an O vacancy with added F near the interface of SiO2 on Si0.5Ge0.5(001) strained to Si, 0.3 Å into the Si0.5Ge0.5 from interface 1
functional: DFT-HSE06
remark: one site in one model; not checked against measurements
binding energy Eb referenced to an isolated F atom, positive for a bound state, with the defect charge unchanged at 0: 4.18 eV
binding energy of F in the p-type limit (EF at the Si₀.₅Ge₀.₅ VBM, free-atom reference, positive if bound): 4.68 eV
binding energy relative to an isolated F atom with the Fermi level at midgap of Si₀.₅Ge₀.₅ (positive = bound): 4.31 eV
Eb vs. free F atom (EF = Ec of Si₀.₅Ge₀.₅, > 0 if bound): 4.54 eV

non-crystalline In–Ga–Zn oxide with [In]:[Ga]:[Zn] = 2:1:1, O atom (neighbours Ga at 1.83 Å (which has 4 O), Ga at 1.95 Å (5 O), In at 2.16 Å (6 O)), defect-free, quenched sample 8, 1 eV broadening, energy scale calibrated to ZnO's measured peak
functional: LAK with a full core hole on r²SCAN geometries
remark: not checked against measurements; a learned potential made the glass
peak absorption cross section at the oxygen K edge (1st peak out of 3): 0.80 Mb
O K-edge absorption cross section at the 2nd of 3 peaks: 0.90 Mb
σ_peak (O K-edge XAS, peak 3 of 3): 0.35 Mb

AlSb (F-43m) with Mg on 6.25% of the Al sites (1.1×10²¹ cm⁻³), periodic array of neutral dopants, at the undoped r2SCAN+rVV10 lattice, no spin-orbit coupling
functional: HSE06 on r²SCAN geometries
remark: not checked against measurements
energy separation of the L valley from the lowest conduction band minimum in the undoped crystal: 0.191 eV
Δ(EL − Ec) of the L conduction valley on doping: 0.063 eV
CBM-referenced Gamma-valley energy of the dopant-free host: 0.524 eV
Γ-valley energy relative to the conduction band edge (doped minus undoped): 0.100 eV

P21/c monoclinic phase of HfO₂ with Ce dopants occupying 12.5% of cation sites, clamped to the polar phase's (001) plane at -2% biaxial strain, in its own lowest orientation, one quasi-random Hf28Ce4O64 cell
functional: DFT (LDA)
remark: not checked against measurements; the monoclinic phase is strongly distorted
shortest lattice parameter of the pseudocubic cell: 4.932 Å
pseudocubic lattice parameter bpc, with apc ≤ bpc ≤ cpc: 5.114 Å
longest pseudocubic axis: 5.388 Å